Calculated properties

atomic oxygen adsorbed on molybdenum (110) with nitrogen preadsorbed at 7.1 atoms/nm², 1.12 nm² surface supercell by rev-vdW-DF2 (remark: the layer rearranges into a higher form than its reference, and a lower one may exist) => closest O(ads)–Mo(surf) contact 1.98 Å